At the r²SCAN level, a F_O center in monoclinic gallium sesquioxide (threefold (two octahedral Ga neighbors) O site, charge +1) shows a F displacement from the ideal lattice site of 0.12 Å.